Calculated properties

We ran ωB97X-D3(BJ) on the gas-phase silylation Zn(CH3)2 + SiH4 → Zn(SiH3)(CH3) + CH4 and found that its ΔS_rxn at 298 K and 1 bar is -0.2 J/(mol K) and its zero-point energy correction to the reaction enthalpy is 6.5 kJ mol⁻¹. When the gas-phase oxidative addition CoCp(CO) + N2H4 → Co(NH2)2Cp(CO) is calculated with ωB97X-D3(BJ), the ΔS_rxn at 298 K and 1 bar is -179.5 J/(mol K) and the zero-point energy correction to the reaction enthalpy is 1.5 kJ mol⁻¹. We ran ωB97X-D3(BJ) on the gas-phase reaction RuO4 + SiH3OH → RuO3(OSiH3)(OH) (second reactant: a molecular model of a lone silanol, in its smallest model; surface modeled: silica) (remark: a species has a lower, rearranged form) and found that its ΔS_rxn at 298 K and 1 bar is -159.1 J/(mol K) and its zero-point energy correction to the reaction enthalpy is 9.3 kJ mol⁻¹. We ran ωB97X-D3(BJ) on the gas-phase ligand substitution of TaBr5 with SiH3N(CH3)2, giving Ta(N(CH3)2)Br4 and releasing SiH3Br and found that its ΔS_rxn at 298 K and 1 bar is 1.7 J/(mol K) and its zero-point energy correction to the reaction enthalpy is 0.0 kJ mol⁻¹. When the gas-phase ligand exchange Ir(acac)(CO)2 + AlH(CH3)2 → IrH(CO)2 + Al(acac)(CH3)2 (acac: acetylacetonate) is calculated with ωB97X-D3(BJ), the ΔS_rxn at 298 K and 1 bar is 14.4 J/(mol K) and the zero-point energy correction to the reaction enthalpy is 1.8 kJ mol⁻¹. When the bimolecular gas-phase exchange ZrF4 + BH3 → ZrHF3 + BH2F is calculated with ωB97X-D3(BJ), the ΔS_rxn at 298 K and 1 bar is 24.5 J/(mol K) and the zero-point energy correction to the reaction enthalpy is 0.8 kJ mol⁻¹. We ran ωB97X-D3(BJ) on the oxidative addition CuI(g) + HCl(g) → CuHClI(g) (remark: a species has a lower, rearranged form; the path may end in a higher isomer of the product; a species is a high-lying triplet, not what would really form) and found that its ΔS_rxn at 298 K and 1 bar is -105.2 J/(mol K) and its zero-point energy correction to the reaction enthalpy is 1.1 kJ mol⁻¹. When the gas-phase protolysis GeCl4 + CH3OH → GeCl3OCH3 + HCl is calculated with ωB97X-D3(BJ), the ΔS_rxn at 298 K and 1 bar is -0.4 J/(mol K) and the zero-point energy correction to the reaction enthalpy is -9.4 kJ mol⁻¹. When the bimolecular gas-phase exchange SiCl(CH3)3 + Zn(C2H5)2 → SiCl(CH2CH3)(CH3)2 + Zn(C2H5)(CH3) is calculated with ωB97X-D3(BJ), the ΔS_rxn at 298 K and 1 bar is 15.5 J/(mol K) and the zero-point energy correction to the reaction enthalpy is -0.5 kJ mol⁻¹. We ran ωB97X-D3(BJ) on the gas-phase protolysis CuCl + HN(CH3)2 → Cu(N(CH3)2) + HCl and found that its ΔS_rxn at 298 K and 1 bar is -5.3 J/(mol K) and its zero-point energy correction to the reaction enthalpy is -15.9 kJ mol⁻¹. We ran ωB97X-D3(BJ) on the gas-phase formation of In(SiHCl2)Cl2 and HCl from InCl3 and SiH2Cl2 by silylation and found that its ΔS_rxn at 298 K and 1 bar is -2.5 J/(mol K) and its zero-point energy correction to the reaction enthalpy is -5.4 kJ mol⁻¹. When the gas-phase oxidative addition MoCp2 + CH4 → MoH(CH3)Cp2 is calculated with ωB97X-D3(BJ), the ΔS_rxn at 298 K and 1 bar is -170.5 J/(mol K) and the zero-point energy correction to the reaction enthalpy is 11.4 kJ mol⁻¹.